Calculated properties

Calculations on V2WTi in Fm-3m with GGA-PBEsol yield a B0 of 203 GPa.